Ta substituting for Ge in MgGeAs2 (I-42d) (1 in 8) was studied in r2SCAN+rVV10, where its cell spin magnetic moment equals 1 Bohr magnetons and its maximum atom-resolved spin moment equals 0.482 Bohr magnetons.
tetragonal Ti$_{4}$Fe$_{5}$Ga (P4/mmm) was studied in r²SCAN, where its E$_{form}$ equals -0.19 eV atom⁻¹.